* silicon (001) (clean, 2x1 reconstruction), band of the Si-C stretch of CH3 bonded to Si (one mode per cell) at the reacting site after the step SiH3CH3(g) → SiH2CH3* + H* (at the two atoms of one dimer (bare Si and bare Si)), 2.4 nm² surface cell: PBEsol (remark: the product may have lower forms) mean length of the stretching bonds 1.874 Å
* OH-terminated α-cristobalite SiO2(101) with 4.9 single Si-OH groups per nm², band of the Si-O stretch of OH bonded to Si (the higher in wavenumber of 2 such; one mode per cell) at the reacting site after the step Mg-O-H* + Hf(NMe2)4 → Mg-O-Hf(NMe2)3* + HNMe2 (earlier: MgCp2 binds at O-H and loses Cp as CpH, then H2O replaces the grafted group's Cp with OH, releasing CpH), 1.6 nm² surface cell: PBEsol (remark: the product may have lower forms) mean length of the stretching bonds 1.613 Å
* β-Si3N4(0001) with 6.0 NH2/nm² and 6.0 NH/nm², band of the Si-N stretch of NH2 bonded to Si (3 modes per cell) at the reacting site before the step N-H* + Si(nPr)(OMe)3 → N-Si(nPr)(OMe)2* + MeOH, 1.5 nm² surface cell: rev-vdW-DF2 mean length of the stretching bonds 1.741 Å
* hydroxylated monoclinic HfO2(-111), with 2.3 terminal OH and 2.3 bridging OH per nm², band of the O-H stretch of hydrogen-bonded OH bonded to two Hf (the higher in wavenumber of 2 such; one mode per cell) at the reacting site after the step O-H* + Si2Cl6 → O-Si(SiCl3)Cl2* + HCl (SiCl3 = trichlorosilyl), 1.3 nm² cell: PBEsol (remark: the product may have lower forms) mean length of the stretching bonds 1.001 Å